Computed values

Ag₂AlBa (101̄0) [R3̄m, #166], 7.9 Å film / r2SCAN / mean density of states in a window of roughly ±0.2 eV centred on EF: 0.604 states/eV per atom